CoGeMgO₄ (Imma, orthorhombic), V_O× (next to 1 Co, 1 Ge and 2 Mg), 28-atom supercell, referenced to the pure elements / DFT-PBEsol / formation energy: 4.67 eV
Nb2Se3Te (P3m1), neutral Te-on-Se antisite (site 2 of 3), under +1% of biaxial strain in the (0001) plane, 24-atom cell, from the pure elements / DFT (LDA) (remark: doubtful: it includes the strain energy of another functional's geometry) / formation energy: 0.65 eV
Ba₂ZrNbO₆ (barium zirconium niobium oxide) (P4/mmm, tetragonal), V_Ba×, 30-atom supercell, referenced to the pure elements / DFT-r2SCAN / formation energy: 3.02 eV
CrTiS₄ (chromium titanium sulfide) (Cmmm, orthorhombic), V_Cr×, 24-atom supercell, referenced to the pure elements / DFT-PBE / formation energy: 4.01 eV
ordered AlAs₀.₅Sb₀.₅ (P3m1, trigonal), Asᵢ×, 36-atom supercell, referenced to the pure elements / PBE+D4 (remark: doubtful: it includes the strain energy of another functional's geometry) / formation energy: 1.94 eV
CN₂Ta₆ (P3̄1m, trigonal), C_N×, 27-atom supercell, referenced to the pure elements / DFT-PBEsol (remark: doubtful: it includes the strain energy of another functional's geometry) / formation energy: 1.52 eV
NbWS₄ (niobium tungsten sulfide) (P6̄m2, hexagonal), Wᵢ×, 24-atom supercell, referenced to the pure elements / DFT-r2SCAN (remark: doubtful: it includes the strain energy of another functional's geometry) / formation energy: 0.55 eV
ruthenium tribromide (P6₃/mcm, hexagonal), V_Ru×, Br-rich chemical potentials, 24 atoms per supercell, biaxial ε∥ = +1.2% in (0001) / PW91 (remark: doubtful: it includes the strain energy of another functional's geometry) / formation energy: -1.42 eV
N₂OSiTi (Cc, monoclinic), Si_Ti×, 40-atom supercell, referenced to the pure elements / DFT-PBEsol / formation energy: 0.52 eV
ordered Hf₀.₅Ti₀.₅S₂ (P3̄m1, trigonal), Ti_Hf×, 24-atom supercell, referenced to the pure elements / SevenNet-0+D3(BJ) (machine-learned potential) / formation energy: 0.84 eV
orthorhombic BaCl2 (Pnma), neutral Ba vacancy, 24-atom cell, Cl-rich / DFT-r2SCAN / formation energy: 1.13 eV
ordered Sn₀.₅Ge₀.₅Si₂N₄ (Pm, monoclinic), V_N× (site 6 of 8), 28-atom supercell, referenced to the pure elements / SevenNet-0 (machine-learned potential) / formation energy: 4.78 eV
W₂MoSi₆ (tungsten molybdenum silicide) (C222, orthorhombic), V_W×, 36-atom supercell, referenced to the pure elements / DFT (LDA) (remark: doubtful: it includes the strain energy of another functional's geometry) / formation energy: 2.50 eV
CaF2-type cobalt disilicide, V_Co×, supercell of 24 atoms, under cobalt-rich conditions / DFT-PBEsol / formation energy: 2.68 eV
Mo₃Fe₃N (molybdenum iron nitride) (Fd3̄m, cubic), V_Fe× (6-fold site), 28-atom supercell, referenced to the pure elements / DFT-PBE (remark: not the ground state) / formation energy: 1.62 eV
SrPd₂As₂ (strontium palladium arsenide) (I4/mmm, tetragonal), V_As×, 25-atom supercell, referenced to the pure elements / DFT-PBE / formation energy: 1.45 eV
face-centered cubic elemental ruthenium, Oᵢ×, 27-atom supercell, referenced to the pure elements / DFT-PBE / formation energy: 0.86 eV
CuAu-ordered GaAs₀.₅Sb₀.₅ (P4̄m2, tetragonal), Gaᵢ×, 32-atom supercell, referenced to the pure elements / DFT-PBE (remark: doubtful) / formation energy: 1.52 eV
Hf4WC5 (R-3m), neutral Hf vacancy (site 1 of 2), 30-atom cell, from the pure elements / DFT-PBEsol / formation energy: 7.69 eV
TaNbW2C4 (P3m1), neutral C vacancy (next to 3 Nb and 3 W), 32-atom cell, from the pure elements / DFT-PBEsol / formation energy: 0.64 eV
GeN₄Si₂ (Pm, monoclinic), V_N× (site 5 of 8), 28-atom supercell, referenced to the pure elements / DFT-PBE / formation energy: 5.24 eV
Ti4InC2Sb (P-6m2), neutral Ti-on-Sb antisite, 32-atom cell, from the pure elements / RPBE (remark: doubtful: it includes the strain energy of another functional's geometry) / formation energy: 0.45 eV
MoSe₂Te₂Ti (P3m1, trigonal), Se_Te× (next to 3 Mo), 24-atom supercell, referenced to the pure elements / PBE+rVV10L (remark: doubtful: it includes the strain energy of another functional's geometry) / formation energy: -0.54 eV
BiSbSeTe2 (Cm), neutral Te vacancy (site 2 of 4), 30-atom cell, from the pure elements / SevenNet-0+D3(BJ) (machine-learned potential) / formation energy: 1.27 eV
ordered Ge₁.₅Si₁.₅N₄ (Pm, monoclinic), V_Si× (site 3 of 3), 28-atom supercell, referenced to the pure elements / DFT-PBEsol (remark: doubtful: the cell, or its vacuum, may be too small for this result) / formation energy: 10.97 eV
Ge₂Si₃Sn (Imm2, orthorhombic), V_Ge× (next to 2 Ge and 2 Si), 30-atom supercell, referenced to the pure elements / DFT-r2SCAN (remark: doubtful: it includes the strain energy of another functional's geometry) / formation energy: 2.13 eV
ordered Ga₂.₅Al₀.₅N₂P (P3m1, trigonal), V_Ga× (site 2 of 5), 36-atom supercell, referenced to the pure elements / PW91 (remark: doubtful: it includes the strain energy of another functional's geometry) / formation energy: 3.39 eV
Zr₅Bi₃As (zirconium bismuth arsenide) (P6₃/mcm, hexagonal), V_As×, 36-atom supercell, referenced to the pure elements / DFT-PBE / formation energy: 1.31 eV
tungstia (P4/mmm, tetragonal), V_O× (site 2 of 2), W-rich chemical potentials, 32 atoms per supercell, biaxial ε∥ = -0.5% in (001) / DFT-PBE (remark: doubtful: it includes the strain energy of another functional's geometry) / formation energy: -0.07 eV
rutile VO2 (P42/mnm), neutral O vacancy, 24-atom cell, V-rich / DFT-PBEsol / formation energy: 0.20 eV
ordered Hf₀.₂₅Zr₀.₇₅O₂ (Amm2, orthorhombic), V_O× (site 4 of 6), 24-atom supercell, referenced to the pure elements / SevenNet-0 (machine-learned potential) / formation energy: 6.05 eV
indium digermanate (Fd3̄m, cubic), In_Ge×, 44-atom supercell, referenced to the pure elements / DFT-PBEsol / formation energy: 3.18 eV